Calculated properties

| formula | space group | system | functional | calculated E_g [eV] | experiment |
|---|---|---|---|---|---|
| Sc3ZrN4 | I4/mmm | - | r2SCAN meta-GGA | 0.0 | - |
| Ra2SiO4 | Pnma | - | r2SCAN meta-GGA | 4.9 | - |
| LiBiO2 | Iba2 | - | HSE06 hybrid DFT | 3.5 | - |
| MnNi2Ge3 | Pnma | - | r2SCAN meta-GGA | 0.0 | - |
| CuNOF4 | Cc | - | HSEsol | 4.1 | - |
| MgZrTc4 | P63mc | - | r2SCAN meta-GGA | 0.0 | - |
| Na2MgSiS4 | C2/c | - | HSE06 hybrid DFT | 3.9 | - |
| NbNiTe2 | Pmna | - | HSE06 hybrid DFT | 0.0 | - |
| Ba2SrMgTe2S3 | P21/m | - | HSE06 hybrid DFT | 0.6 | - |
| ZrI2 | P63/mmc | start: HSE06 | GW (G0W0 from HSE06) | 0.8 | ZrI2 (α (β-MoTe2 type), P21/m): band gap = 0.1 eV (approximate, electrical) |
| Li2BeSe2 | Ibam | - | r2SCAN+rVV10 | 3.8 | - |
| Be2ClF7 | Cc | - | HSE06 hybrid DFT | 6.0 | - |
| MnGe2O6 | Pnnm | - | HSE06 hybrid DFT | 2.9 | - |
| Ca2GaAlO5 | Ima2 | - | r2SCAN meta-GGA | 3.4 | - |
| rhombohedral Al4C3 | R-3m | - | GW (G0W0 from r2SCAN) | 2.4 | band gap = 2.0 eV (approximate value) |
| CoSbSe | P213 | - | DD-r2SCANH with spin-orbit coupling | 0.9 | - |